Simulation summary

We ran vdW-DF2 on Mo2W2Se3S5 in Cm and found that its mixing energy relative to MoWSe4 and MoWS4 in the P-6m2 structure is -1.620 meV/atom.